At the TM level, the (100) surface of MgTiNi in P4/nmm (6.0 Å film) shows a density of states within about 0.2 eV of the Fermi level of 0.725 states/eV per atom. According to DFT-LDA, a $\mathrm{As_{C}}$ center in MgCN$_{2}$ in R-3m, No. 166 (1 out of 8) has a calculated gap between filled and empty levels of 0.114 eV. According to HSE, trirutile Ta$_{2}$VO$_{6}$ (remark: not the ground state) has a magnetic moment of 0.33 μB/atom. At the GGA-PBEsol level, a neutral $\mathrm{V_{Zr}}$ center (next to 4 P) in Zr$_{4}$GeP$_{2}$ in P2$_{1}$/m, No. 11 (28-atom supercell) shows a density of states within about 0.4 eV of the Fermi level of 0.515 states/eV per atom. According to HSE, Fe3PtPdNi3 in P4mm has a density of states within about 0.4 eV of the Fermi level of 0.368 states/eV per atom, a spin polarisation near the Fermi level of -55.65 % and a largest spin moment on one atom of 3.506 μB. At the GGA-PBEsol level, the (0 1 0) surface plane of Ga$_{2}$AlAsTe$_{3}$ in Cm, No. 8 (4.1 Å thick film) shows a calculated band gap of 1.69 eV. According to GGA-PBEsol, a neutral Ti-on-Mo antisite (next to 6 Mo and 2 Ti) in TiMo8 in I4/mmm (27-atom cell, Ti-rich) has a formation energy of -0.40 eV. According to r2SCAN+D3(BJ), a free-standing 2D crystal of ZnS$_{2}$C$_{2}$O$_{6}$F$_{6}$ in R-3, No. 148 (2 monolayers) has a hole mass (harmonic mean over directions) of 1.776 m_e. According to MACE-MPA-0+D3(BJ) (machine-learned potential), a neutral $\mathrm{V_{Se}}$ center (next to 2 As) in AlAsSe$_{3}$ in C2/m, No. 12 (vs. pure elements, 30 atoms/cell) has a formation energy of 1.27 eV. At the MACE-MPA-0 (machine-learned potential) level, Hf$_{5}$Co$_{4}$Zn in P4/mmm, No. 123 shows a shear modulus (Hill average) of 49.98 GPa, a Young's modulus (Hill average) of 133.6 GPa, an elastic constant C11 of 195.9 GPa, an elastic constant C12 of 107.5 GPa, an elastic constant C13 of 105.9 GPa and an elastic constant C33 of 196.5 GPa. At the DFT-LDA level, the (1 0 0) surface plane of Sr$_{2}$Pd$_{4}$As$_{3}$ in I-4m2, No. 119 (8.5 Å thick film) (remark: doubtful: it includes the strain energy of another functional's geometry) shows a surface energy of 1.20 J/m2. According to HSE, the (0001) surface plane of TaSn$_{2}$ in P6$_{2}$22, No. 180 (7.4 Å thick film) has a density of states within about 0.2 eV of the Fermi level of 0.846 states/eV per atom.